DFT results

Calculations on the Si-Sc pair (SiHf–ScHf) in monoclinic HfO2 in P2_1/c (charge -2, spin 1/2, about C1 symmetry, nucleus: O with 3 Hf at 2.07 to 2.13 Å, 2.8 Å from the atom with the most spin) with r2SCAN on HSE06 geometries (remark: in a test radical the isotropic part was over 25% off the all-electron value) yield an a_iso(¹⁷O) of -45.3 MHz and an anisotropic ¹⁷O hyperfine coupling constant b (A∥ = a + 2b) of -4.23 MHz.

With r2SCAN on HSE06 geometries, we obtain for Mn incorporated on the Zr sublattice (MnZr) in monoclinic ZrO2 (charge +2, spin 1/2, about C1 symmetry, nucleus: O with 3 Zr at 2.06 to 2.14 Å, 5.3 Å from the atom with the most spin) (remark: the ground state is unsure; may be spin-contaminated; in a test radical the isotropic part was over 25% off the all-electron value) an a_iso(¹⁷O) of 14.0 MHz and an anisotropic ¹⁷O hyperfine coupling constant b (A∥ = a + 2b) of 14.1 MHz.

With r2SCAN on HSE06 geometries, we obtain for interstitial Ir in alpha-Al2O3 in R-3c (charge 0, spin 1/2, about C1 symmetry, nucleus: O with 4 Al at 1.91 to 2.04 Å and 1 Ir at 2.36 Å, 2.36 Å from the atom with the most spin) (remark: this charge is never the stable one; in a test radical the isotropic part was over 25% off the all-electron value) an a_iso(¹⁷O) of -74.2 MHz and an anisotropic ¹⁷O hyperfine coupling constant b (A∥ = a + 2b) of -10.2 MHz.

With HSE06 hybrid DFT, we obtain for the S-C pair (SO–CSi) in α-quartz SiO2 (charge +1, spin 1/2, about C1 symmetry, nucleus: O with 2 Si at 1.61 Å, 3.15 Å from the atom with the most spin) an a_iso(¹⁷O) of -3.24 MHz, an anisotropic ¹⁷O hyperfine coupling constant b (A∥ = a + 2b) of -1.30 MHz, a ¹⁷O quadrupole coupling constant of -5.40 MHz, a η_EFG of 0.13, a Voronoi spin population of the atom of 0.009 electrons and a l = 1 component of the spin population in the atom's PAW sphere of 0.005 electrons.

Calculations on Ir incorporated on the Ga sublattice (IrGa) in β-Ga2O3 in C2/m (charge +1, spin 1/2, on the Ga site with 6 O at a mean 2.00 Å, about Cs symmetry, nucleus: O with 2 Ga at 1.88 Å and 1 Ir at 1.95 Å, 1.95 Å from the atom with the most spin) with DD-PBE0 on HSE06 geometries yield an a_iso(¹⁷O) of -15.0 MHz, an anisotropic ¹⁷O hyperfine coupling constant b (A∥ = a + 2b) of -21.8 MHz, a ¹⁷O quadrupole coupling constant of 5.24 MHz and a Voronoi spin population of the atom of 0.127 electrons.

With DD-PBE0 on HSE06 geometries, we obtain for the O-O pair (O_i–O_i) in cubic Y2O3 in Ia-3 (charge -1, spin 1/2, about C1 symmetry, nucleus: O with 4 Y at 2.22 to 2.29 Å, 2.78 Å from the atom with the most spin) (remark: this charge is never the stable one) an a_iso(¹⁷O) of -5.19 MHz, an anisotropic ¹⁷O hyperfine coupling constant b (A∥ = a + 2b) of -4.72 MHz, a ¹⁷O quadrupole coupling constant of -0.77 MHz and a Voronoi spin population of the atom of 0.026 electrons.

Calculations on La on Hf's site next to P on Si's site in HfSiO4 in I41/amd (charge +1, spin 1/2, about C2v symmetry, nucleus: O with 1 Si at 1.61 Å and 2 Hf at 2.09 to 2.34 Å, 4.18 Å from the atom with the most spin, mean of 2 alike) with HSE06 hybrid DFT yield an a_iso(¹⁷O) of -7.56 MHz, an anisotropic ¹⁷O hyperfine coupling constant b (A∥ = a + 2b) of -13.2 MHz, a ¹⁷O quadrupole coupling constant of 3.41 MHz, a η_EFG of 0.36, a Voronoi spin population of the atom of 0.077 electrons and a PAW-sphere s spin population of the atom of 0.002 electrons.

With PBEsol on HSE06 geometries, we obtain for the W-Ga pair (WHf–GaHf) in ordered Hf0.5Zr0.5O2 in Pc (polar orthorhombic phase, Hf and Zr in alternate (001) planes, charge 0, spin 1/2, about C1 symmetry, nucleus: O with 1 W at 2.04 Å, 2 Zr at 2.15 to 2.33 Å and 1 Hf at 2.31 Å, 2.04 Å from the atom with the most spin) an a_iso(¹⁷O) of 1.40 MHz, an anisotropic ¹⁷O hyperfine coupling constant b (A∥ = a + 2b) of -4.67 MHz, a ¹⁷O quadrupole coupling constant of -1.94 MHz and a Voronoi spin population of the atom of 0.043 electrons.

Calculations on the N-F pair (NO–FO) in tetragonal GeO2 (charge +1, spin 1/2, about C2v symmetry, nucleus: O with 3 Ge at 1.81 to 1.91 Å, 2.94 Å from the atom with the most spin, mean of 2 alike) with HSE06 hybrid DFT yield an a_iso(¹⁷O) of 1.62 MHz, an anisotropic ¹⁷O hyperfine coupling constant b (A∥ = a + 2b) of -0.18 MHz, a ¹⁷O quadrupole coupling constant of 7.75 MHz, a η_EFG of 0.09, a Voronoi spin population of the atom of -0.003 electrons and a l = 1 component of the spin population in the atom's PAW sphere of -0.002 electrons.

Calculations on the vacancy-Al pair (VO–AlLa) in A-La2O3 (charge -1, spin 1/2, on the O site with 4 La at a mean 2.39 Å, about Cs symmetry, nucleus: O with 4 La at 2.33 to 2.43 Å, 2.43 Å from the atom with the most spin, mean of 2 alike) with HSE06 hybrid DFT yield an a_iso(¹⁷O) of -2.37 MHz, an anisotropic ¹⁷O hyperfine coupling constant b (A∥ = a + 2b) of -3.91 MHz, a ¹⁷O quadrupole coupling constant of 1.02 MHz, a η_EFG of 0.71, a Voronoi spin population of the atom of 0.078 electrons and a l = 1 component of the spin population in the atom's PAW sphere of 0.015 electrons.

With DD-PBE0 on HSE06 geometries, we obtain for the vacancy-B pair (VO–BMg) in MgO (charge +2, spin 1/2, about Cs symmetry, nucleus: O with 6 Mg at 2.08 to 2.13 Å, 3.67 Å from the atom with the most spin) an a_iso(¹⁷O) of -14.6 MHz, an anisotropic ¹⁷O hyperfine coupling constant b (A∥ = a + 2b) of -2.63 MHz, a ¹⁷O quadrupole coupling constant of -0.59 MHz and a Voronoi spin population of the atom of 0.017 electrons.